Calculations on F migration by the interstitial mechanism in ZnTe in F-43m (zinc-blende, charge -1) with HSE yield a ΔE_m for 3D migration of 0.89 eV.
Calculations on Ge_i migration in zinc-blende BN (q=+2) with r²SCAN (remark: this method missed its lab check) yield a ΔE_m for three-dimensional migration of 4.93 eV.
With HSE, we obtain for Mn migration by the interstitial mechanism in ZnS in F-43m (zinc-blende, charge +2, unpaired electrons: 5) a ΔE_m for 3D migration of 0.86 eV.
In experiments on Ti (β, Im-3m), the activation energy of diffusion is 1.8647 eV (for Ag, above about 1200 C, radioactive tracer). Calculations on Ag migration by the vacancy mechanism in Ti in P63/mmc (hcp, on Ti's site, paired with a vacancy of Ti) with r²SCAN yield a migration barrier within the (0 0 1) plane of 0.78 eV, an energy at the top of the highest solute-atom jump of 0.78 eV, an upper bound on the 3D migration barrier of 0.95 eV, an activation energy for diffusion of 2.97 eV, an energy of vacancy formation of 2.34 eV and an impurity-vacancy binding energy (positive for attraction) of 0.15 eV.
With CCSD(T) embedded in RPA+, we obtain for diffusion of the S_As-V_As complex in zinc-blende AlAs (q=+2) (remark: The guest and the vacancy have formal charges of one sign, so they may repel, and be kept together only by the definition; this method missed its lab check) a ΔE_m for three-dimensional migration of 2.45 eV.
With RPA+ on HSE06's orbitals, we obtain for Cl_i migration in orthorhombic Si2N2O (q=+1) (remark: this method missed its lab check) a ΔE_m ([0 0 1] direction) of 0.84 eV.
Calculations on K_i migration in garnet Y3Al5O12 in Ia-3d (q=+1) with HSE (remark: 1 of the search's elastic bands or relaxations gave no result, which could hide a lower path) yield a ΔE_m for 3D migration of 1.15 eV.
Calculations on Ta_i migration in ordered zinc-blende Si0.5Ge0.5 in F-43m (q=+1, unpaired electrons: 2) with HSE yield a ΔE_m for 3D migration of 2.04 eV.